First-principles data

orthorhombic HgZn2S2Te (Imm2) was studied in PBEsol, where its average DOS within approximately ±0.4 eV of the Fermi level equals 0.047 states/eV per atom. tetragonal Sr2MgIn2 (P4/mbm) was studied in HSE03, where its average DOS within approximately ±0.4 eV of the Fermi level equals 0.694 states/eV per atom. A substitutional Ag impurity at the Ni site (site 2 of 6) in trigonal Fe3Co2PtNi6 (P3m1) (16.7% Ag) was studied in HSE06 (remark: doubtful: the cell isn't fully relaxed), where its average DOS within approximately ±0.4 eV of the Fermi level equals 0.385 states/eV per atom, its spin polarisation in the vicinity of the Fermi level equals -39.58 %, its net μ_spin per cell equals 18.68 μB and its highest spin moment of any atom equals 3.457 μB. tetragonal HfZrCo2Ni2Zn2 (P-4m2) was studied in r²SCAN+rVV10, where its average DOS within approximately ±0.4 eV of the Fermi level equals 0.681 states/eV per atom and its energy relative to the composition-weighted average of ZrCoNiZn and HfCoNiZn in their F-43m forms equals 0.518 meV atom⁻¹. Within PBEsol, FeZn2Ga6 (P-62m) is found to have an average DOS within approximately ±0.4 eV of the Fermi level of 0.549 states/eV per atom. Within r²SCAN+SOC, tetragonal Y2FePt3Ge4 (P-4m2) is found to have an average DOS within approximately ±0.4 eV of the Fermi level of 0.447 states/eV per atom. A substitutional Se impurity at the S site in 1T-NbS2 (5.56% Se) was studied in r²SCAN+D3(BJ), where its average DOS within approximately ±0.4 eV of the Fermi level equals 0.474 states/eV per atom. Within PBEsol, a neutral Sc-on-In antisite (4-fold site) in ScIn2S4 (Imma) (28-atom cell) is found to have an average DOS within approximately ±0.4 eV of the Fermi level of 0.399 states/eV per atom. Within r2SCAN, a substitutional Mn impurity at the Fe site in orthorhombic FeAl6 (Cmcm) (1 in 4) is found to have an average DOS within approximately ±0.4 eV of the Fermi level of 0.294 states/eV per atom. A neutral Mo-on-S antisite (site 3 of 6) in trigonal TaMoS3Se (P3m1) (36-atom cell) was studied in r²SCAN+SOC, where its average DOS within approximately ±0.4 eV of the Fermi level equals 0.363 states/eV per atom. Within AM05, hexagonal Mg14CuBi (P-6m2) is found to have an average DOS within approximately ±0.4 eV of the Fermi level of 0.425 states/eV per atom. Within HISS, cubic WAl12 (Im-3) (remark: doubtful) is found to have an average DOS within approximately ±0.4 eV of the Fermi level of 0.240 states/eV per atom.